[PBE] pyrite-type ruthenium ditelluride: VRH shear modulus G = 77.29 GPa, Hill-averaged Young's modulus = 189.1 GPa, elastic constant C11 = 246.5 GPa, elastic constant C12 = 47.53 GPa, elastic constant C44 = 65.23 GPa, Hill-averaged Poisson ratio = 0.223
[PET-MAD-S 1.6+D3(BJ) (machine-learned potential)] ordered Ga0.5Al0.5N [P3m1, no. 156]: VRH shear modulus G = 118.3 GPa, Hill-averaged Young's modulus = 295.9 GPa, elastic constant C11 = 372.3 GPa, elastic constant C12 = 128.4 GPa, elastic constant C13 = 98.76 GPa, elastic constant C33 = 386.4 GPa
[LDA] zinc-blende cadmium oxide: VRH shear modulus G = 15.32 GPa, Hill-averaged Young's modulus = 44.05 GPa, elastic constant C11 = 126.1 GPa, elastic constant C12 = 113.7 GPa, elastic constant C44 = 27.54 GPa, Hill-averaged Poisson ratio = 0.438
[EAM (force field)] Ti3W4 [Fmmm, no. 69]: VRH shear modulus G = 65.54 GPa, Hill-averaged Young's modulus = 176.2 GPa